Calculated properties

compound  space group  functional  spin magnetic moment μS on the lanthanum atom [μB]
La5 Si3  No. 140  r²SCAN  0.36